DFT results

Formula & Space group & Functional & Energy of formation [eV per atom] \\
\hline
BiScSnO$_{5}$ & C2/c, monoclinic & r2SCAN+rVV10 & -2.31 \\
CaLaNiFeO$_{6}$ & Pc, monoclinic & r2SCAN+U & -2.36 \\
GaMoSbSe$_{5}$ & P1, triclinic & r2SCAN+rVV10 & -0.55 \\
Fe2ScF9 & P-3m1 & r2SCAN+U & -3.17 \\